Cs2TiI3Cl3 [Fmm2] / r²SCAN / average volume per atom: 38.4 Å3/atom